scalar-relativistic LDA gives an isolated neutral Sn–Sb atom pair (lowest electronic state found, classical scattering by the repulsive part of the potential, by centre-of-mass energy) (remark: not checked against measurements) a momentum transfer cross-section σmt at a collision energy of 100 eV of 5.47 Å², a momentum transfer cross-section σmt at a collision energy of 300 eV of 3.61 Å², a momentum transfer cross-section σmt at a collision energy of 1000 eV of 2.06 Å² and a momentum transfer cross-section σmt at a collision energy of 3000 eV of 1.11 Å². scalar-relativistic Hartree-Fock gives an isolated neutral S–Re atom pair (lowest electronic state found, classical scattering by the repulsive part of the potential, by centre-of-mass energy) (remark: not checked against measurements) a momentum transfer cross-section σmt at a collision energy of 100 eV of 4.14 Å², a momentum transfer cross-section σmt at a collision energy of 300 eV of 2.55 Å², a momentum transfer cross-section σmt at a collision energy of 1000 eV of 1.35 Å² and a momentum transfer cross-section σmt at a collision energy of 3000 eV of 0.690 Å². scalar-relativistic r²SCAN gives an isolated pair of neutral N and Sb atoms (lowest electronic state found, classical scattering by the repulsive part of the potential, by centre-of-mass energy) (remark: not checked against measurements) a momentum transfer cross-section σmt at a collision energy of 100 eV of 3.05 Å², a momentum transfer cross-section σmt at a collision energy of 300 eV of 1.74 Å², a momentum transfer cross-section σmt at a collision energy of 1000 eV of 0.845 Å² and a momentum transfer cross-section σmt at a collision energy of 3000 eV of 0.374 Å². scalar-relativistic MP2 gives an isolated neutral Ca–As atom pair (lowest electronic state found, classical scattering by the repulsive part of the potential, by centre-of-mass energy) (remark: not checked against measurements) a momentum transfer cross-section σmt at a collision energy of 100 eV of 3.93 Å², a momentum transfer cross-section σmt at a collision energy of 300 eV of 2.31 Å², a momentum transfer cross-section σmt at a collision energy of 1000 eV of 1.12 Å² and a momentum transfer cross-section σmt at a collision energy of 3000 eV of 0.557 Å². scalar-relativistic ωB97M-V gives an isolated pair of neutral He and Os atoms (lowest electronic state found, classical scattering by the repulsive part of the potential, by centre-of-mass energy) (remark: not checked against measurements) a momentum transfer cross-section σmt at a collision energy of 100 eV of 1.69 Å², a momentum transfer cross-section σmt at a collision energy of 300 eV of 0.905 Å², a momentum transfer cross-section σmt at a collision energy of 1000 eV of 0.395 Å² and a momentum transfer cross-section σmt at a collision energy of 3000 eV of 0.159 Å². scalar-relativistic r²SCAN gives an isolated neutral C–Xe atom pair (lowest electronic state found, classical scattering by the repulsive part of the potential, by centre-of-mass energy) (remark: not checked against measurements) a momentum transfer cross-section σmt at a collision energy of 100 eV of 3.19 Å², a momentum transfer cross-section σmt at a collision energy of 300 eV of 1.76 Å², a momentum transfer cross-section σmt at a collision energy of 1000 eV of 0.812 Å² and a momentum transfer cross-section σmt at a collision energy of 3000 eV of 0.349 Å². scalar-relativistic ωB97M-V gives an isolated neutral N–Re atom pair (lowest electronic state found, classical scattering by the repulsive part of the potential, by centre-of-mass energy) (remark: not checked against measurements) a momentum transfer cross-section σmt at a collision energy of 100 eV of 2.64 Å², a momentum transfer cross-section σmt at a collision energy of 300 eV of 1.66 Å², a momentum transfer cross-section σmt at a collision energy of 1000 eV of 0.863 Å² and a momentum transfer cross-section σmt at a collision energy of 3000 eV of 0.413 Å². scalar-relativistic LDA gives an isolated neutral Mg–Cl atom pair (lowest electronic state found, classical scattering by the repulsive part of the potential, by centre-of-mass energy) (remark: not checked against measurements) a momentum transfer cross-section σmt at a collision energy of 100 eV of 2.82 Å², a momentum transfer cross-section σmt at a collision energy of 300 eV of 1.47 Å², a momentum transfer cross-section σmt at a collision energy of 1000 eV of 0.682 Å² and a momentum transfer cross-section σmt at a collision energy of 3000 eV of 0.274 Å².